First-principles data

| Formula | Case | Functional | Remark | Average Bader charge of Ta atoms in the interlayer [e] | Average Bader charge of N atoms in the interlayer [e] |
|---|---|---|---|---|---|
| fcc Rh(111) / ~20 Å melt-quenched TaN / fcc Rh(111) junction | lowest-energy of 3 small supercells, listed bottom upward, close-packed rows parallel, leads in a twin relation | r²SCAN | a learned potential made the glass | 1.81 | -1.68 |